| Formula | Symmetry | Theory | Remark | ΔH_f [eV/atom] |
|---|---|---|---|---|
| NbCoO3 | R-3 | r2SCAN | - | -2.1 |
| MgCa3N | Pm-3m | HSE06 | - | -0.4 |
| Sn3SeS5 | R3 | HSE06+D3(BJ) | - | -0.6 |
| Zr3TeSe5 | P31m | r2SCAN+D3(BJ) | - | -1.5 |
| InTl3Ba4As4 | Cm | PET-OMat-S (machine-learned potential) | - | -0.7 |
| Tl3La3S3Te2Se | Cm | PET-OMat-S (machine-learned potential) | - | -1.4 |
| AlAuTe2 | I-42d | LAK | - | -0.4 |
| ordered AuPSe0.5S1.5 | Cm | r2SCAN+D3(BJ) | - | -0.1 |
| NiK2Sr2O2Te2 | I4/mmm | PBEsol | not the ground state | -1.2 |
| ZnGa2ZrN4 | I-4 | SevenNet-0+D3(BJ) (machine-learned potential) | - | -0.7 |
| Al2CuTi | P4/mmm | LDA | - | -0.4 |
| NiAgCu2 | P4mm | optB86b-vdW | - | 0.1 |
| Fe2CoPt3 | P2/m | r2SCAN+rVV10 | - | -0.3 |
| ordered Zr0.75Hf0.25Zn | P4/mmm | r2SCAN | - | -0.3 |
| GaLiS2 | I-42d | rev-vdW-DF2 | - | -1.2 |
| ordered Ta1.5Nb0.5GaB | Cm | r2SCAN | - | -0.5 |